First-principles data

## Tl₂MoCl₆ (space group I4/mmm)
r2SCAN+U+rVV10 results
electron occupation of the 6s subshell per thallium atom: 2.0
thallium 6s band centre (filled states only, valence band top at zero): -3.14 eV
electron occupation of the 6p subshell per thallium atom: 0.7
electron occupation of the 4d subshell per molybdenum atom: 4.4
electron occupation of the 3p subshell per chlorine atom: 5.4
chlorine 3p band centre (filled states only, valence band top at zero): -2.24 eV

## CuGeO₃ (space group P-1)
r2SCAN+U results
average Bader volume per Cu atom: 9.5 Å3
average Bader volume per Ge atom: 7.8 Å3
average Bader volume per O atom: 13.1 Å3

## CaYbInSe₄ (space group Pnma)
r2SCAN+rVV10 results
enthalpy of formation: -1.56 eV/atom

## Cs₃KCd₂Sn₂ (space group Pm)
r2SCAN meta-GGA results
average electron effective mass: 0.78 m₀